First-principles data

Within r²SCAN, Sr2Pt4Ga3As [C222] (remark: doubtful: the cells may differ in a second way, such as a distortion that only some of them made, so their differences needn't come from the stated change) is found to have a unit-cell parameter a of 6.021 angstrom and a unit cell dimension b of 6.598 angstrom.